DFT results

Q: What does PBE+D3(BJ) give for a sheet of Zn2PI in R3m (1 layer)?
A: The cleavage energy is 0.32 J/m².

Q: What does LDA give for the ZrO2 (100) surface in Pca21 (5.2 Å film)?
A: The computed band gap is 3.67 eV.
In experiments on bulk ZrO2 (phase not stated), the band gap is 5.8 eV (indirect).